Computed values

Within r²SCAN+rVV10, CoRuCuAl<sub>2</sub> intermetallic in No. 31 ((2,2) superlattice) (remark: doubtful: it includes the strain energy of another functional's geometry) is found to have a formation energy of -0.35 eV per atom.
Within PET-OMat-S (machine-learned potential), ScInTe2 in P-3m1 (1 + 1 superlattice) is found to have a formation energy of -0.85 eV per atom.